{"compound": "Nb2TaK3O9", "space_group": "Pm", "system": "neutral vacancy on the Nb sublattice (site 1 of 2), 30-atom supercell", "method": "MGGAC", "remark": "doubtful: the moment doesn't fit the electron count, so bands are partly filled on this k-mesh", "total spin magnetic moment of the cell [μB]": 4.883, "maximum site-projected spin moment [μB]": 0.937}